DFT-r2SCAN run on TaAs2 (C2/m), +2% biaxial strain in the (001) plane finished: V/N = 18.6 Å³ per atom
DFT-r2SCAN run on K4LiCuAsBi (Cm) finished: V/N = 32.2 Å³ per atom
DFT-r2SCAN run on Cs1 K1 Na1 Sb1 (P-3m1, no. 164) finished: V/N = 41.7 Å³ per atom
DFT-PBEsol run on Ta5VPt2 (P-4m2), spins alternating (110) planes finished: V/N = 16.4 Å³ per atom
DFT-r2SCAN run on Pd7Pb (Fm-3m), at 6 GPa finished: V/N = 15.3 Å³ per atom
Stillinger-Weber (force field) run on ordered Zn0.2Hg0.8S0.4Se0.6 (Imm2, no. 44) finished: V/N = 25.8 Å³ per atom
DFT-HSE06 run on ordered KCaAs0.25P0.75 (P-1, no. 2) finished: V/N = 32.0 Å³ per atom
SevenNet-0 (machine-learned potential) run on Al1 Co2 Sb1 Ta2 (I-42d, no. 122) finished: V/N = 16.8 Å³ per atom
DFT-PBEsol run on Ge2 Mo1 Si2 Ti1 (F222, no. 22) finished: V/N = 14.3 Å³ per atom
MACE-MPA-0 (machine-learned potential) run on Y5Lu3Sb8 (R-3m) finished: V/N = 29.4 Å³ per atom
DFT (LDA) run on AgGa2PSe2 (I-4m2) finished: V/N = 22.4 Å³ per atom
GFN1-xTB (tight binding) run on ordered In0.2Ga0.4Al0.4P (C222_1, no. 20) finished: V/N = 22.6 Å³ per atom